DFT results

We ran SCAN on rock-salt LaS (remark: without LO-TO splitting) and found that its ω$_{max}$(Γ) is 257 cm-1.